Calculated properties

r2SCAN ΔSCF on r2SCAN+rVV10 geometries run on bare TiN (100) substrate, C atom (in C2H6ClSi; bonded to 3 H and Si; one of 2 alike) of reacted SiMe2Cl2 (split into C2H6ClSi (on Ti) and Cl (on Ti)), coverage 0.86 × 10¹⁴ cm⁻² (remark: its lab check passed, but had no case like this; other products may be lower; the hole is probably overscreened in this small cell) finished: core-level C 1s binding energy (from the Fermi level, calibrated to one measured line) = 284.37 eV